orthorhombic RbK3O [No. 51] / DFT-PBEsol / volume per atom: 52.8 Å³ per atom
orthorhombic K2HgCl4 [No. 55] / r2SCAN+rVV10 / volumetric mass density: 3.54 g/cm3 / E_hull (compound itself excluded from the hull): 4 meV per atom / E_coh: 2.81 eV/atom